1. hydroxylated monoclinic HfO2(001), with 7.6 bridging OH per nm², then modified (OH replaced by Br: 3.8 per nm²), recoil ejection of HfBr from the surface, outward-normal kick to the whole HfBr group incl. shared ligands, 5 Hf-O and 1 Br-Hf bonds to the surface, Hf 2.60 Å below the highest atom, 1.06 nm² cell, 0 K, one trajectory, 11.91 eV recoil, departing fragment = kicked atoms plus ligands that stayed on them, minus any that broke away: r²SCAN molecular dynamics (remark: may be off, as the trajectory didn't conserve energy well) F_restore on the departing fragment, t = 17.8 fs 5.77 eV/Å, F_restore on the departing fragment, t = 37.3 fs 5.35 eV/Å, F_restore on the departing fragment, t = 61.3 fs 4.38 eV/Å, F_restore on the departing fragment, t = 91.3 fs 2.82 eV/Å, F_restore on the departing fragment, t = 130.3 fs 2.10 eV/Å, F_restore on the departing fragment, t = 187.3 fs 0.85 eV/Å